First-principles data

fluorinated monoclinic HfO2(001), with 7.6 bridging F per nm², O atom (bonded to C, and to Hf of the surface) of intact adsorbed HCOOH, coverage 0.95 per nm² by PBEsol ΔSCF on r²SCAN+rVV10 geometries (remark: its lab check passed, but had no case like this; one of several forms of this termination; the surface is metastable, as it has a lower form) → O 1s binding energy (referenced to the vacuum level of the adsorbate-free surface, calibrated to one measured line) 538.68 eV, O 1s CLS relative to the substrate component 2.16 eV